Simulation summary

Calculations on a nanosheet of HfSn2SiO6 (R3, rhombohedral) (4 layers) with HSEsol yield a computed smallest direct gap of 3.754 eV.
With PET-MAD-S 1.6 (machine-learned potential), we obtain for Ti_{Zr} (8-fold site) in Ir3Zr5 (P6_3/mcm, hexagonal) (1 in 20) a substitution energy of -0.2 eV.
Calculations on ordered Hf0.25Ti1.75ZnN (Aem2, orthorhombic) (far pair) with DFT (PBEsol) yield a density of states within about 0.4 eV of the Fermi level of 0.526 states/eV per atom and an interaction energy of the pair (negative for attraction) of 0.002 eV.
Calculations on P_{O} (next to 1 W) in WBi6O12 (R-3, rhombohedral) (1 in 24) with r2SCAN meta-GGA (remark: doubtful: a label or description may not fit the structure that was computed) yield a mean distance from the doped site to its nearest neighbour of 2.580 Å.
Calculations on CrSnO4 (I-4m2) with PBEsol+DMFT yield a largest lasting moment of a d shell in the paramagnet of 1.976 μB, a largest instantaneous moment of a d shell of 2.369 μB and a mass enhancement of the quasiparticles of 3.739.
With r2SCAN0, we obtain for a neutral S-on-Pb antisite (next to 5 S and 1 Se) in Pb7S6Se (R-3) (28-atom cell) a computed widest gap near the Fermi level of 1.798 eV and a computed gap between filled and empty levels of 1.798 eV.
With r2SCAN meta-GGA, we obtain for Cr substituting for V (site 2 of 2) in V3Mo8 (C2/m) (1 in 9) a lattice constant a of 9.812 Å, a lattice constant b of 3.103 Å, a lattice constant c of 11.15 Å, a mean distance from the doped site to its 8 nearest neighbours of 2.665 Å and a change in volume per atom of -0.289 %.
Calculations on Sn2In4Au3 (I-4m2, tetragonal) with DFT (PBEsol) (remark: without LO-TO splitting) yield a highest zone-center phonon frequency of 142 cm-1.
Calculations on Ge_{Si} in RhLaMgSi2 (I-4m2, tetragonal) (1 in 10) with r2SCAN meta-GGA yield a density of states within about 0.4 eV of the Fermi level of 0.456 states/eV per atom.
With r2SCAN+D3(BJ), we obtain for Va_{W}^0 (next to 3 S and 3 Se) in W3TaS3Se5 (P3m1, trigonal) (36-atom cell) a density of states within about 0.4 eV of the Fermi level of 0.361 states/eV per atom.
With HSE06 hybrid DFT, we obtain for an ordered PbSe0.75Te0.25(001) slab (P2_1/m, monoclinic) (10.1 Å film) a surface energy of 0.3 J/m2.
With HSE06 hybrid DFT, we obtain for Ta_{V}^0 in TaHfVC3 (P3m1, trigonal) (24-atom cell, from the pure elements) (remark: doubtful: it includes the strain energy of another functional's geometry) a formation energy of -0.6 eV.
With r2SCAN meta-GGA, we obtain for CaTaNO2 (Pmc21) a density of 7.014 g/cm³, a mean distance to the nearest neighbour of 2.027 Å, a lattice constant a of 3.930 Å, a lattice constant b of 5.631 Å, a lattice constant c of 5.714 Å and a mean distance from Ca to its 12 nearest neighbours of 2.842 Å.
With HSE06 hybrid DFT, we obtain for Ni_{Al} in AlCuPt2 (P4/mmm, tetragonal) (1 in 8) a density of states within about 0.4 eV of the Fermi level of 0.233 states/eV per atom.
Calculations on Va_{Ge}^0 in Os7Yb4Ge6 (Im-3m, cubic) (34-atom cell) with DFT (PBEsol) yield a density of states within about 0.4 eV of the Fermi level of 2.086 states/eV per atom.
With PBEsol+DMFT, we obtain for Nb_{Zr} (site 1 of 3) in VZrN2 (P3m1, trigonal) (16.7% Nb) (remark: doubtful: the run may have ended in a false, metastable or unconverged electronic or spin state) a largest lasting moment of a d shell in the paramagnet of 1.805 μB and a largest instantaneous moment of a d shell of 2.363 μB.